## As_Se in free-standing monolayer 2H-WSe2
r2SCAN+rVV10 results
remark: depends on the cell's size; a carrier spreads over the cell; such values missed their lab check
acceptor ionization energy (0/-): 0.45 eV
(0/-) acceptor level below the conduction band: 1.25 eV
ε(0/-1) − E_vac: -4.89 eV

## monoclinic HfO2 (P21/c), Os on Hf's site, net spin 2 μB at charge +2 and 3 μB at charge +1
HSE06 results
(2+/+) double donor level above the valence band: 1.35 eV
(2+/+) double donor level below the conduction band: 4.37 eV

## tetragonal BaTiO3 (P4mm), Cr on Ba's site
r2SCAN with HSE06 band edges results
remark: the perfect host is probably unstable at 0 K; less sure for a partly filled d or f shell; the host's gap is unsure; this method missed its lab check
(4+/3+) transition level above the valence band: 0.54 eV
(4+/3+) transition level below the conduction band: 2.77 eV
(3+/+) transition level above the valence band: 1.66 eV
(3+/+) transition level below the conduction band: 1.65 eV
(+/0) donor level above the valence band: 2.40 eV
donor ionization energy (+/0): 0.91 eV

## 2H-tungsten(IV) sulfide, point defect Au(W)
G0W0 from r2SCAN + r2SCAN+rVV10 relaxation energies results
remark: spin-orbit coupling matters here, and is left out; less sure for a partly filled d or f shell; not converged with the cell's size; not checked against measurements
(+/0) donor level above the valence band: 0.06 eV
acceptor ionization energy (0/-): 0.63 eV